| compound | space group | theory | result |
|---|---|---|---|
| C6H16CdN2O11 | C2/c | r²SCAN+rVV10 | energy above the ground-state hull 83 meV/atom; crystal binding energy relative to isolated atoms 4.37 eV/atom; ρ 2.18 g/cm³ |
| Cu₂SeSiTe₂ | Cmc2₁ | r²SCAN | bandgap pressure coefficient α_P 13.4 meV/GPa; calculated band gap volume deformation potential -0.83 eV; calculated change in the smallest direct energy gap per unit volumetric strain -1.33 eV; bulk modulus under hydrostatic loading 61.5 GPa |